First-principles data

Hf3Al intermetallic (Cmcm) / r2SCAN meta-GGA / density 11.22 g/cm³ / energy above competing phases 39 meV/atom / cohesive energy 5.89 eV/atom / states at Fermi level 0.99 per eV per atom
Cu2HgSiS4 (Pmn2_1), (010)-oriented surface / band alignment (HSE06, as a correction to r2SCAN+rVV10) / limiting barrier from InP by HSE06 -0.03 eV / barrier for holes from InP by HSE06 at the most stable face 0.29 eV / barrier for electrons from InP by HSE06 at the most stable face -0.03 eV